Compound	Space group	Case	observed	Method	Remark	Result
TiMo$_3$S$_4$Se$_4$	No. 25	(010) in-plane biaxial strain of +1%	-	r2SCAN+rVV10	-	a-axis lattice constant 3.295 Å; unit-cell parameter b 12.61 Å; length of lattice vector c 5.742 Å; density 5.428 g/cc; average nearest-neighbor distance 2.476 Å; minimum first-shell distance around Mo 2.435 Å
LuScAl2O6	P4/mmm	-	-	PBEsol	-	m$_h$* (harmonic average over directions) 0.673 m_e
AuInSTe	R3m	at 4.5 GPa	-	PBEsol	doubtful: the average over energy may be far from the value at the Fermi level itself, and can even change the other way	density of states within about 0.2 eV of the Fermi energy 0.081 states/eV per atom
Cu$_2$AuAl	No. 225	under an applied pressure of 7.5 GPa	-	PBEsol	-	minimum optical phonon frequency ω$_{min}$ at the Γ point (imaginary modes negative) 173.9 1/cm
W$_3$N$_8$	No. 65	-	-	PBE	-	density of states within about 0.4 eV of the Fermi energy 0.771 states/eV per atom
AgCu$_4$NiSn$_2$	No. 38	-	-	MACE-MPA-0 (machine-learned potential)	-	atomic volume 15.0 A^3/atom
Cd$_5$SSe$_2$Te$_2$	No. 160	-	-	Stillinger-Weber (force field)	-	single-crystal elastic constant C44 24.46 GPa; polycrystalline Poisson's ratio ν (Hill average) 0.275; v$_L$ (polycrystal) 3.827 km s⁻¹; polycrystalline shear wave velocity 2.133 km s⁻¹; θ$_D$ from elastic constants 229.0 K
orthorhombic sodium tantalum oxide	No. 62	uniaxial strain ε = +1% along [001]	NaTaO3 (perovskite, slightly distorted cubic, Pnma): a = 3.88 Å (298 K, pseudocubic cell, on the paper's own axes); unstrained NaTaO3 (Pnma): density = 7.127 g/cm³ (single crystal)	PBE	-	a-axis lattice constant 5.566 Å; unit-cell parameter b 7.860 Å; length of lattice vector c 5.583 Å; density 6.851 g/cc; average nearest-neighbor distance 2.092 Å; minimum first-shell distance around Ta 1.996 Å
Ga$_2$ScBN$_4$	No. 8	fixed Ga$_2$AlBN$_4$ cell	-	HSEsol	-	calculated energy band gap 3.58 eV
SnSi$_2$O$_6$	No. 21	(100) in-plane biaxial strain of +3%	-	HSE06@PBE	-	calculated energy band gap 4.67 eV
Cs$_3$KAg$_2$Sb$_2$	No. 6	(001) in-plane biaxial strain of +3%	-	revPBE	-	calculated energy band gap 1.14 eV
PtCu3Al6	Pm	-1% uniaxial strain along [001]	-	LDA	-	density of states within about 0.2 eV of the Fermi energy 0.263 states/eV per atom
ordered Ti$_{0.5}$Hf$_{0.5}$O$_2$	No. 30	-	Ti0.5Hf0.5O2 (orthorhombic, Pbcn): refractive index = 2.2 (film, at 550 nm, annealed, XPS Hf:Ti 0.38:0.62)	PBEsol	-	minimum optical phonon frequency ω$_{min}$ at the Γ point (imaginary modes negative) 109.3 1/cm; average high-frequency dielectric constant 5.810; zero-frequency electronic refractive index (directional average) 2.410
CaB$_2$CrO$_6$	No. 148	-	-	PBE+U	-	ΔH$_f$ -2.77 eV per atom
YNbC$_2$	No. 166	-	-	PET-MAD-S 1.6 (machine-learned potential)	-	ΔH$_f$ -0.57 eV per atom
Ge$_2$Sb$_2$Se$_5$	No. 164	-	-	rev-vdW-DF2	-	ΔH$_f$ -0.26 eV per atom